Calculated properties

When OH adsorbed on Al/Ni-terminated NiAl(110) precovered with 10.7 O per nm² (0.94 nm² cell) is calculated with RPBE//rev-vdW-DF2 (remark: the same calculation in rev-vdW-DF2 missed its lab check on clean surfaces; the surface itself rearranges; an adsorbed state may be short-lived), the formation energy (against H2O(g) and H2(g)) is -0.65 eV and the change in adsorption energy from the clean surface (positive if weaker) is -0.39 eV.
We ran r²SCAN ΔSCF on r²SCAN+rVV10 geometries on an O atom (bonded to 3 Ru of the surface; one of 2 alike) of reacted O2 (split into 2 × O (on Ru)) on uncovered (0001) face of ruthenium (adsorbed at a surface density of 0.99 × 10¹⁴ per cm²) (remark: not checked against measurements; other products may be lower) and found that its core-level O 1s binding-energy shift (relative to O bonded to 2 H in gaseous H2O, after adding the adsorbate-free surface's work function) is -4.70 eV, its initial-state part of the O 1s shift (relative to O bonded to 2 H in gaseous H2O, after adding the adsorbate-free surface's work function) is 1.80 eV and its final-state (screening) part of the O 1s shift (relative to O bonded to 2 H in gaseous H2O, after adding the adsorbate-free surface's work function) is -6.50 eV.
We ran r²SCAN on an O atom (bonded to 2 Ga and 1 Zn; 3.45 Å from the defect) at an O vacancy (charge 0; the missing O was bonded to 1 In and 3 Zn; nearest metals In at 1.5 Å, Zn at 2.0 Å, Zn at 2.1 Å, Zn at 2.2 Å and Ga at 3.9 Å) in amorphous InGaZnO4 (remark: such values missed their lab check; a learned potential made the glass) and found that its quadrupole coupling C_Q of ¹⁷O is 5.12 MHz and its field-gradient asymmetry η is 0.59.
We ran r²SCAN on a Ga atom occupying a Ti lattice site ($\mathrm{Ga_{Ti}}$) in rhombohedral BaTiO$_3$ in R3m and found that its distance from the Ga atom to its nearest neighbour, O (charge +1) is 1.86 Å, its displacement of the Ga atom from the lattice site (charge +1) is 0.23 Å, its distance from the Ga atom to its nearest neighbour, O (charge 0) is 1.99 Å and its displacement of the Ga atom from the lattice site (charge 0) is 0.16 Å.